First-principles data

Compound	Symmetry	Theory	Result
BiRhO3	R3c	DFT-r2SCAN	C11 274 GPa; C12 168 GPa; C13 104 GPa; C33 142 GPa; C44 87.5 GPa; C14 -30.4 GPa
TlAuH2Cl8	P-1	r²SCAN+rVV10	C44 8.9 GPa; C55 6.1 GPa; C66 2.6 GPa; C14 -0.6 GPa; C15 3.3 GPa; C16 -1.6 GPa
Mg13Ag2	P-1	DFT-r2SCAN	C44 19.7 GPa; C55 21.3 GPa; C66 32.2 GPa; C14 0.7 GPa; C15 -20.3 GPa; C16 4.2 GPa
CaGa2As2	P63/mmc	DFT-r2SCAN	C11 128 GPa; C12 32.7 GPa; C13 30.5 GPa; C33 117 GPa; C44 43.3 GPa